Calculated properties

We ran r2SCAN on Li₂O (P4₂/mnm, No. 136) ((001) in-plane biaxial strain of +2%) and found that its energy relative to the unstrained cell is 2.583 meV/atom and its mean in-plane stress, positive in tension is 2.886 GPa.
When InAl₂NAs₂ (I-4m2, No. 119) ((001) in-plane biaxial strain of +1%) is calculated with MS2 (remark: doubtful: the gap is so narrow that the bands may be crossed or inverted), the calculated band gap is 0.0 eV.